Simulation summary

RhAl (No. 221), interstitial P, energetically preferred site, P with 2 Al and 4 Rh neighbors / r²SCAN / minimum P-Al distance 2.12 Å / minimum P-Rh distance 2.17 Å / d(P–nearest ideal Al site) 1.58 Å